Simulation summary

| formula | system | functional | remark | result |
|---|---|---|---|---|
| gas-phase protolysis Ir(MeCp)(chd) + HCOOH → Ir(HCOO)(chd) + MeCpH | MeCpH: 1-methylcyclopentadiene, chd: 1,3-cyclohexadiene | transition-state theory with Eckart tunneling on PBE0-D3(BJ)//ωB97X-D3(BJ) | the same calculation in ωB97M-V missed its lab check on rates | log10 rate constant (cm3 molecule-1 s-1, 100 °C, high-P limit) -33.0; log10 rate constant (cm3 molecule-1 s-1, 200 °C, high-P limit) -29.2; log10 rate constant (cm3 molecule-1 s-1, 300 °C, high-P limit) -26.7; log10 rate constant (cm3 molecule-1 s-1, 400 °C, high-P limit) -24.9 |
| homogeneous gas reaction in which MoOCl4 and SiH2Cl2 swap ligands to yield MoH(O)Cl3 and SiHCl3 | - | transition-state theory with Eckart tunneling on PW6B95-D3(BJ)//ωB97X-D3(BJ) | not checked against measurements | log10 rate constant (cm3 molecule-1 s-1, 100 °C, high-P limit) -23.9; log10 rate constant (cm3 molecule-1 s-1, 200 °C, high-P limit) -22.1; log10 rate constant (cm3 molecule-1 s-1, 300 °C, high-P limit) -20.9; log10 rate constant (cm3 molecule-1 s-1, 400 °C, high-P limit) -20.0 |
| homogeneous gas reaction in which SnCl4 and BH3 swap ligands to yield SnHCl3 and BH2Cl | - | transition-state theory with Eckart tunneling on PW6B95-D3(BJ)//ωB97X-D3(BJ) | not checked against measurements; overstated, as the saddle lies below the reactants | log10 rate constant (cm3 molecule-1 s-1, 100 °C, high-P limit) -12.4; log10 rate constant (cm3 molecule-1 s-1, 200 °C, high-P limit) -12.4; log10 rate constant (cm3 molecule-1 s-1, 300 °C, high-P limit) -12.4; log10 rate constant (cm3 molecule-1 s-1, 400 °C, high-P limit) -12.4 |
| vapor-phase abstraction reaction of In(CH3)3 with hydrogen atoms producing In(CH2)(CH3)2 and H2 | - | transition-state theory with Eckart tunneling on PBE0-D3(BJ)//ωB97X-D3(BJ) | - | log10 rate constant (cm3 molecule-1 s-1, 100 °C, high-P limit) -13.3; log10 rate constant (cm3 molecule-1 s-1, 200 °C, high-P limit) -12.7; log10 rate constant (cm3 molecule-1 s-1, 300 °C, high-P limit) -12.3; log10 rate constant (cm3 molecule-1 s-1, 400 °C, high-P limit) -12.0 |
| gas-phase reaction Rh(acac)(COD) + H2 → RhH2(acac)(COD) | acac: acetylacetonate, cod: 1,5-cyclooctadiene | transition-state theory with Eckart tunneling on PW6B95-D3(BJ)//ωB97X-D3(BJ) | the same calculation in ωB97M-V missed its lab check on rates; may be far slower at low pressure | log10 rate constant (cm3 molecule-1 s-1, 100 °C, high-P limit) -25.0; log10 rate constant (cm3 molecule-1 s-1, 200 °C, high-P limit) -22.3; log10 rate constant (cm3 molecule-1 s-1, 300 °C, high-P limit) -20.4; log10 rate constant (cm3 molecule-1 s-1, 400 °C, high-P limit) -19.1 |
| homogeneous gas reaction in which MoF6 and TiCl4 swap ligands to yield MoClF5 and TiCl3F | - | transition-state theory with Eckart tunneling on r2SCAN-D4//ωB97X-D3(BJ) (ωB97X-V for some structures) | not checked against measurements | log10 rate constant (cm3 molecule-1 s-1, 100 °C, high-P limit) -20.9; log10 rate constant (cm3 molecule-1 s-1, 200 °C, high-P limit) -19.6; log10 rate constant (cm3 molecule-1 s-1, 300 °C, high-P limit) -18.7; log10 rate constant (cm3 molecule-1 s-1, 400 °C, high-P limit) -18.1 |
| gas-phase oxidative addition Ir(EtCp) + CH3OH → IrH(CH3O)(EtCp) | - | transition-state theory with Eckart tunneling on r2SCAN-D4//ωB97X-D3(BJ) | the same calculation in ωB97M-V missed its lab check on rates; needs a change of spin, so may be far slower; overstated, as the saddle lies below the reactants; may be far slower at low pressure; strong spin-orbit coupling is left out | log10 k_HPL (singlet pathway, T = 100 °C, k in cm³/molecule/s) -9.4; log10 k_HPL (singlet pathway, T = 200 °C, k in cm³/molecule/s) -9.3; log10 k_HPL (singlet pathway, T = 300 °C, k in cm³/molecule/s) -9.3; log10 k_HPL (singlet pathway, T = 400 °C, k in cm³/molecule/s) -9.5 |
| vapor-phase abstraction reaction of HfI4 with hydrogen atoms producing HfI3 and HI | - | transition-state theory with Eckart tunneling on PBE0-D3(BJ)//ωB97X-D3(BJ) | not checked against measurements; a lower saddle may exist; part of the path wasn't followed, so the barrier may be higher; strong spin-orbit coupling is left out | log10 rate constant (cm3 molecule-1 s-1, 100 °C, high-P limit) -15.8; log10 rate constant (cm3 molecule-1 s-1, 200 °C, high-P limit) -14.4; log10 rate constant (cm3 molecule-1 s-1, 300 °C, high-P limit) -13.5; log10 rate constant (cm3 molecule-1 s-1, 400 °C, high-P limit) -12.8 |
| homogeneous gas-phase protolytic reaction between BCl3 and HN(CH3)2 producing BCl2N(CH3)2 and HCl | - | transition-state theory with Eckart tunneling on PBE0-D3(BJ)//ωB97X-D3(BJ) | the same calculation in ωB97M-V missed its lab check on rates; overstated, as the saddle lies below the reactants | log10 rate constant (cm3 molecule-1 s-1, 100 °C, high-P limit) -12.9; log10 rate constant (cm3 molecule-1 s-1, 200 °C, high-P limit) -13.2; log10 rate constant (cm3 molecule-1 s-1, 300 °C, high-P limit) -13.4; log10 rate constant (cm3 molecule-1 s-1, 400 °C, high-P limit) -13.5 |
| gas-phase protolysis Rh(C2H4)2Cp + HI → Rh(C2H4)2I + CpH | - | transition-state theory with Eckart tunneling on PW6B95-D3(BJ)//ωB97X-D3(BJ) | the same calculation in ωB97M-V missed its lab check on rates | log10 rate constant (cm3 molecule-1 s-1, 100 °C, high-P limit) -23.1; log10 rate constant (cm3 molecule-1 s-1, 200 °C, high-P limit) -21.2; log10 rate constant (cm3 molecule-1 s-1, 300 °C, high-P limit) -19.9; log10 rate constant (cm3 molecule-1 s-1, 400 °C, high-P limit) -19.0 |
| gas-phase reaction WCl5 + HOSiH2OSiH2OH → W(OSiH2OSiH2OH)Cl4 + HCl | path: proton relay through the neighboring OH; second reactant: a molecular model of a pair of neighbouring silanols; surface modeled: silica | transition-state theory with Eckart tunneling on PBE0-D3(BJ)//ωB97X-D3(BJ) | not checked against measurements; the direct proton transfer may be lower; overstated, as the saddle lies below the reactants; strong spin-orbit coupling is left out | log10 rate constant (cm3 molecule-1 s-1, 100 °C, high-P limit) -11.8; log10 rate constant (cm3 molecule-1 s-1, 200 °C, high-P limit) -12.9; log10 rate constant (cm3 molecule-1 s-1, 300 °C, high-P limit) -13.5; log10 rate constant (cm3 molecule-1 s-1, 400 °C, high-P limit) -13.9 |
| homogeneous gas reaction in which ReCl5 and Si2H6 swap ligands to yield ReHCl4 and SiH3SiH2Cl | - | transition-state theory with Eckart tunneling on r2SCAN-D4//ωB97X-D3(BJ) | not checked against measurements; strong spin-orbit coupling is left out | log10 rate constant (cm3 molecule-1 s-1, 100 °C, high-P limit) -20.9; log10 rate constant (cm3 molecule-1 s-1, 200 °C, high-P limit) -19.5; log10 rate constant (cm3 molecule-1 s-1, 300 °C, high-P limit) -18.6; log10 rate constant (cm3 molecule-1 s-1, 400 °C, high-P limit) -17.9 |
| gas-phase reaction HfCp2Cl2 + SiH(OSiH3)3 → HfHCp2Cl + SiCl(OSiH3)3 | second reactant: a molecular model of a hydride; surface modeled: silica | transition-state theory with Eckart tunneling on PW6B95-D3(BJ)//ωB97X-D3(BJ) | not checked against measurements; part of the path wasn't followed, so the barrier may be higher | log10 rate constant (cm3 molecule-1 s-1, 100 °C, high-P limit) -27.9; log10 rate constant (cm3 molecule-1 s-1, 200 °C, high-P limit) -25.5; log10 rate constant (cm3 molecule-1 s-1, 300 °C, high-P limit) -23.9; log10 rate constant (cm3 molecule-1 s-1, 400 °C, high-P limit) -22.8 |
| vapor-phase oxidative addition (OA) step MoI4 + SiH4 → MoH(SiH3)I4 | - | transition-state theory with Eckart tunneling on r2SCAN-D4//ωB97X-D3(BJ) | the same calculation in ωB97M-V missed its lab check on rates; part of the path wasn't followed, so the barrier may be higher; needs a change of spin, so may be far slower; may be far slower at low pressure; a path in another spin may be far faster | log10 k_HPL (singlet pathway, T = 100 °C, k in cm³/molecule/s) -34.8; log10 k_HPL (singlet pathway, T = 200 °C, k in cm³/molecule/s) -30.2; log10 k_HPL (singlet pathway, T = 300 °C, k in cm³/molecule/s) -27.1; log10 k_HPL (singlet pathway, T = 400 °C, k in cm³/molecule/s) -25.0 |
| gas-phase reaction Al(CH3CH(CH3)O)(CH3)2 + cyclo[OSiH2OSiH2OSiH2OSiH2] → Al(OSiH2OSiH2OSiH2OSiH2OCH(CH3)2)(CH3)2 | second reactant: a molecular model of a siloxane ring of four Si; surface modeled: silica | transition-state theory with Eckart tunneling on r2SCAN-D4//ωB97X-D3(BJ) | not checked against measurements; overstated, as the saddle lies below the reactants | log10 rate constant (cm3 molecule-1 s-1, 100 °C, high-P limit) -9.6; log10 rate constant (cm3 molecule-1 s-1, 200 °C, high-P limit) -9.6; log10 rate constant (cm3 molecule-1 s-1, 300 °C, high-P limit) -10.3; log10 rate constant (cm3 molecule-1 s-1, 400 °C, high-P limit) -11.2 |
| the gas-phase oxidative addition RhCl(PF3) + H2O → RhH(OH)Cl(PF3) | - | transition-state theory with Eckart tunneling on PBE0-D3(BJ)//ωB97X-D3(BJ) | the same calculation in ωB97M-V missed its lab check on rates; needs a change of spin, so may be far slower; may be far slower at low pressure | log10 k_HPL (singlet pathway, T = 100 °C, k in cm³/molecule/s) -17.3; log10 k_HPL (singlet pathway, T = 200 °C, k in cm³/molecule/s) -16.6; log10 k_HPL (singlet pathway, T = 300 °C, k in cm³/molecule/s) -16.0; log10 k_HPL (singlet pathway, T = 400 °C, k in cm³/molecule/s) -15.6 |
| gas-phase reaction Ru(chd)(CO)2 + Si(NH2)4 → RuH(NHSi(NH2)3)(chd)(CO)2 | second reactant: a molecular model of an amino group; surface modeled: silicon nitride; chd: 1,3-cyclohexadiene | transition-state theory with Eckart tunneling on PBE0-D3(BJ)//ωB97X-D3(BJ) | not checked against measurements | log10 rate constant (cm3 molecule-1 s-1, 100 °C, high-P limit) -27.1; log10 rate constant (cm3 molecule-1 s-1, 200 °C, high-P limit) -24.7; log10 rate constant (cm3 molecule-1 s-1, 300 °C, high-P limit) -23.1; log10 rate constant (cm3 molecule-1 s-1, 400 °C, high-P limit) -22.0 |
| silyl-transfer reaction BCl3 + SiH2Cl2 → BCl2SiHCl2 + HCl in the gas phase | - | transition-state theory with Eckart tunneling on r2SCAN-D4//ωB97X-D3(BJ) | not checked against measurements | log10 rate constant (cm3 molecule-1 s-1, 100 °C, high-P limit) -37.1; log10 rate constant (cm3 molecule-1 s-1, 200 °C, high-P limit) -32.3; log10 rate constant (cm3 molecule-1 s-1, 300 °C, high-P limit) -29.1; log10 rate constant (cm3 molecule-1 s-1, 400 °C, high-P limit) -26.9 |
| gas-phase reaction Hf(N(CH3)2)3Cp + SiH3OH → Hf(N(CH3)2)2(OSiH3)Cp + HN(CH3)2 | second reactant: a molecular model of a lone silanol, in its smallest model; surface modeled: silica | transition-state theory with Eckart tunneling on PBE0-D3(BJ)//ωB97X-D3(BJ) | not checked against measurements; overstated, as the saddle lies below the reactants | log10 rate constant (cm3 molecule-1 s-1, 100 °C, high-P limit) -13.0; log10 rate constant (cm3 molecule-1 s-1, 200 °C, high-P limit) -13.7; log10 rate constant (cm3 molecule-1 s-1, 300 °C, high-P limit) -14.1; log10 rate constant (cm3 molecule-1 s-1, 400 °C, high-P limit) -14.3 |
| gas-phase reaction C6H5NH2 + Si(CH3)(OSiH3)3 → CH4 + Si(OSiH3)3(NHC6H5) | second reactant: a molecular model of a methyl; surface modeled: a low-k organosilicate | transition-state theory with Eckart tunneling on PBE0-D3(BJ)//ωB97X-D3(BJ) | not checked against measurements | log10 rate constant (cm3 molecule-1 s-1, 100 °C, high-P limit) -43.3; log10 rate constant (cm3 molecule-1 s-1, 200 °C, high-P limit) -37.9; log10 rate constant (cm3 molecule-1 s-1, 300 °C, high-P limit) -34.2; log10 rate constant (cm3 molecule-1 s-1, 400 °C, high-P limit) -31.6 |
| gas-phase reaction HfCp2Cl2 + SiH3OH → Hf(OSiH3)Cp2Cl + HCl | second reactant: a molecular model of a lone silanol, in its smallest model; surface modeled: silica | transition-state theory with Eckart tunneling on ωB97M-V//ωB97X-D3(BJ) | not checked against measurements | log10 rate constant (cm3 molecule-1 s-1, 100 °C, high-P limit) -16.1; log10 rate constant (cm3 molecule-1 s-1, 200 °C, high-P limit) -15.9; log10 rate constant (cm3 molecule-1 s-1, 300 °C, high-P limit) -15.8; log10 rate constant (cm3 molecule-1 s-1, 400 °C, high-P limit) -15.6 |
| vapor-phase abstraction reaction of MoOCl4 with hydrogen atoms producing MoOCl3 and HCl | - | transition-state theory with Eckart tunneling on r2SCAN-D4//ωB97X-D3(BJ) | not checked against measurements | log10 rate constant (cm3 molecule-1 s-1, 100 °C, high-P limit) -8.8; log10 rate constant (cm3 molecule-1 s-1, 200 °C, high-P limit) -8.9; log10 rate constant (cm3 molecule-1 s-1, 300 °C, high-P limit) -9.0; log10 rate constant (cm3 molecule-1 s-1, 400 °C, high-P limit) -9.0 |
| homogeneous gas reaction in which RhCl(CO)2 and Si2H6 swap ligands to yield RhH(CO)2 and SiH3SiH2Cl | - | transition-state theory with Eckart tunneling on ωB97M-V//ωB97X-D3(BJ) | not checked against measurements; one step's saddle wasn't found in DFT; overstated, as the saddle lies below the reactants; the pair may be trapped as a complex | log10 rate constant (cm3 molecule-1 s-1, 100 °C, high-P limit) -9.5; log10 rate constant (cm3 molecule-1 s-1, 200 °C, high-P limit) -9.6; log10 rate constant (cm3 molecule-1 s-1, 300 °C, high-P limit) -10.2; log10 rate constant (cm3 molecule-1 s-1, 400 °C, high-P limit) -10.8 |
| the gas-phase oxidative addition Ir(acac)(CO)2 + H2 → IrH2(acac)(CO)2 | acac: acetylacetonate | transition-state theory with Eckart tunneling on PBE0-D3(BJ)//ωB97X-D3(BJ) | the same calculation in ωB97M-V missed its lab check on rates; may be far slower at low pressure | log10 rate constant (cm3 molecule-1 s-1, 100 °C, high-P limit) -25.3; log10 rate constant (cm3 molecule-1 s-1, 200 °C, high-P limit) -22.4; log10 rate constant (cm3 molecule-1 s-1, 300 °C, high-P limit) -20.4; log10 rate constant (cm3 molecule-1 s-1, 400 °C, high-P limit) -19.1 |
| homogeneous gas reaction in which NiCl2 and Si2H6 swap ligands to yield NiHCl and SiH3SiH2Cl | - | transition-state theory with Eckart tunneling on r2SCAN-D4//ωB97X-D3(BJ) | not checked against measurements | log10 rate constant (cm3 molecule-1 s-1, 100 °C, high-P limit) -18.1; log10 rate constant (cm3 molecule-1 s-1, 200 °C, high-P limit) -16.5; log10 rate constant (cm3 molecule-1 s-1, 300 °C, high-P limit) -15.9; log10 rate constant (cm3 molecule-1 s-1, 400 °C, high-P limit) -15.6 |
| silyl-transfer reaction TaBr5 + SiH2Cl2 → Ta(SiHCl2)Br4 + HBr in the gas phase | - | transition-state theory with Eckart tunneling on ωB97M-V//ωB97X-D3(BJ) | not checked against measurements | log10 rate constant (cm3 molecule-1 s-1, 100 °C, high-P limit) -34.5; log10 rate constant (cm3 molecule-1 s-1, 200 °C, high-P limit) -30.3; log10 rate constant (cm3 molecule-1 s-1, 300 °C, high-P limit) -27.5; log10 rate constant (cm3 molecule-1 s-1, 400 °C, high-P limit) -25.6 |
| the gas-phase abstraction TiF4 + CH3 → TiF3 + CH3F | - | transition-state theory with Eckart tunneling on ωB97M-V//ωB97X-D3(BJ) | not checked against measurements | log10 rate constant (cm3 molecule-1 s-1, 100 °C, high-P limit) -28.3; log10 rate constant (cm3 molecule-1 s-1, 200 °C, high-P limit) -24.9; log10 rate constant (cm3 molecule-1 s-1, 300 °C, high-P limit) -22.7; log10 rate constant (cm3 molecule-1 s-1, 400 °C, high-P limit) -21.1 |
| the gas-phase reaction Ru(chd)(CO)2 + Si(OH)(CH3)(OSiH3)2 → RuH(OSi(CH3)(OSiH3)2)(chd)(CO)2 | second reactant: a molecular model of a silanol beside a methyl; surface modeled: a low-k organosilicate; chd: 1,3-cyclohexadiene | transition-state theory with Eckart tunneling on PBE0-D3(BJ)//ωB97X-D3(BJ) | not checked against measurements; part of the path wasn't followed, so the barrier may be higher | log10 rate constant (cm3 molecule-1 s-1, 100 °C, high-P limit) -26.9; log10 rate constant (cm3 molecule-1 s-1, 200 °C, high-P limit) -25.0; log10 rate constant (cm3 molecule-1 s-1, 300 °C, high-P limit) -23.7; log10 rate constant (cm3 molecule-1 s-1, 400 °C, high-P limit) -22.7 |
| gas-phase silylation Ru(acac)2(CO)2 + Si2H6 → Ru(SiH3)(acac)(CO)2 + SiH3OC(CH3)(CHC(CH3)(O)) | acac: acetylacetonate | transition-state theory with Eckart tunneling on ωB97M-V//ωB97X-D3(BJ) | not checked against measurements; part of the path wasn't followed, so the barrier may be higher; a far lower saddle may exist | log10 rate constant (cm3 molecule-1 s-1, 100 °C, high-P limit) -34.0; log10 rate constant (cm3 molecule-1 s-1, 200 °C, high-P limit) -30.0; log10 rate constant (cm3 molecule-1 s-1, 300 °C, high-P limit) -27.4; log10 rate constant (cm3 molecule-1 s-1, 400 °C, high-P limit) -25.5 |
| gas-phase silylation Ir(acac)(CO)2 + SiH2Cl2 → Ir(SiHCl2)(CO)2 + Hacac | Hacac: acetylacetone (enol), acac: acetylacetonate | transition-state theory with Eckart tunneling on PBE0-D3(BJ)//ωB97X-D3(BJ) | not checked against measurements | log10 rate constant (cm3 molecule-1 s-1, 100 °C, high-P limit) -26.2; log10 rate constant (cm3 molecule-1 s-1, 200 °C, high-P limit) -23.7; log10 rate constant (cm3 molecule-1 s-1, 300 °C, high-P limit) -22.0; log10 rate constant (cm3 molecule-1 s-1, 400 °C, high-P limit) -20.8 |
| homogeneous gas reaction in which GaF3 and SiH2Cl2 swap ligands to yield GaClF2 and SiH2ClF | - | transition-state theory with Eckart tunneling on PW6B95-D3(BJ)//ωB97X-D3(BJ) | not checked against measurements; overstated, as the saddle lies below the reactants | log10 rate constant (cm3 molecule-1 s-1, 100 °C, high-P limit) -10.1; log10 rate constant (cm3 molecule-1 s-1, 200 °C, high-P limit) -10.9; log10 rate constant (cm3 molecule-1 s-1, 300 °C, high-P limit) -11.4; log10 rate constant (cm3 molecule-1 s-1, 400 °C, high-P limit) -11.8 |
| gas-phase reaction Zr(N(CH3)2)4 + HOSiH2OSiH2OH → Zr(OSiH2OSiH2OH)(N(CH3)2)3 + HN(CH3)2 | path: proton relay through the neighboring OH; second reactant: a molecular model of a pair of neighbouring silanols; surface modeled: silica | transition-state theory with Eckart tunneling on r2SCAN-D4//ωB97X-D3(BJ) | not checked against measurements; the direct proton transfer may be lower; overstated, as the saddle lies below the reactants | log10 rate constant (cm3 molecule-1 s-1, 100 °C, high-P limit) -9.6; log10 rate constant (cm3 molecule-1 s-1, 200 °C, high-P limit) -10.3; log10 rate constant (cm3 molecule-1 s-1, 300 °C, high-P limit) -11.5; log10 rate constant (cm3 molecule-1 s-1, 400 °C, high-P limit) -12.3 |